Calculated properties

Si_C near the interface of SiO$_{2}$ on polar 4H-SiC faces, structure model 3, SiC side of interface 1 between Si-face 4H-SiC(0001) and SiO$_{2}$, depth 6.4 Å, site with bonds to 4 Si
functional: HSE06
remark: one site in one model; one charge is only metastable; this method missed its lab check
ε(+2/+1) − E$_{VBM}$, 4H-SiC: -0.20 eV
+2/+1 transition level below the CBM of 4H-SiC: 3.34 eV
(+2/+1) charge transition level above the VBM of amorphous SiO$_{2}$: 2.23 eV
E$_{C}$ − E$_{t}$ (+2/+1, a-SiO$_{2}$): 5.24 eV